## LaY2In3 [P4/mmm]
DFT-LDA results
DOS near EF (about ±0.2 eV): 0.560 states/eV per atom

## monoclinic FrRbAg2TeSe [#12]
PET-MAD-S 1.6+D3(BJ) (machine-learned potential) results
B0: 28 GPa

## tetragonal RuCoGa2 [#123]
PBEsol+SOC results
DOS near EF (about ±0.2 eV): 0.582 states/eV per atom

## trigonal CdSnF6 [#149]
GW (G₀W₀@PBEsol) results
calculated bandgap: 7.2 eV